| Formula | Case | Theory | Remark | D-field in the middle of the film [μC/cm2] |
|---|---|---|---|---|
| shorted thin-film capacitor of wurtzite-structured Ga0.67Sc0.33N(0001) with Ti-terminated TiC(111) as top and bottom electrodes | 8 cation planes thick, ordered alloy with zigzag chains of the rarer cation, rock-salt TiC strained to fit the film, single domain | r2SCAN+rVV10 | not checked against measurements; the electrode is strained by up to 6.3%; an interface reacted; rough, as the potential in the film isn't linear | 112.6 |
| short-circuited IrAl/KNbO3/IrAl (001) heterostructure with Ir-terminated IrAl and with KNbO3 in the tetragonal P4mm phase | 16 cation planes thick, ending in NbO2 below and KO above, CsCl-type IrAl strained to fit the film, abrupt single-domain model, polarized toward the top interface, reached by spontaneous reversal from the opposite polarity | r2SCAN+rVV10 | not checked against measurements; the electrode is strained by up to 6.1%; sensitive to the k-mesh; carriers spilled into the film in r2SCAN+rVV10, so barriers and fields reflect a pinned band edge, not the interface | 32.8 |
| (001)-oriented SrRuO3/P4mm-PbTiO3/SrRuO3 heterostructure with RuO2-terminated electrodes under short-circuit boundary conditions | 17 cation planes thick, ending in PbO, cubic perovskite SrRuO3 strained to fit the film, abrupt single-domain model, with La in place of all the outermost cations at its top interface, polarized away from the top interface | r2SCAN+rVV10 | not checked against measurements; sensitive to spin; carriers spilled into the film in r2SCAN+rVV10, so barriers and fields reflect a pinned band edge, not the interface | 78.1 |
| shorted thin-film capacitor of wurtzite-structured GaN(0001) with N-terminated VN(111) as top and bottom electrodes | 8 cation planes thick, rock-salt VN strained to fit the film, abrupt single-domain model | r2SCAN+rVV10 | not checked against measurements; an electrode reconstructed; sensitive to spin | 135.5 |
| a shorted capacitor of tetragonal (P4mm) KNbO3 (001) between Ni-ended NiAl(001) electrodes | 16 cation planes thick, ending in NbO2 below and KO above, CsCl-type NiAl strained to fit the film, abrupt single-domain model, polarized toward the top interface | r2SCAN+rVV10 | not checked against measurements; sensitive to the k-mesh; carriers spilled into the film in r2SCAN+rVV10, so barriers and fields reflect a pinned band edge, not the interface | 35.8 |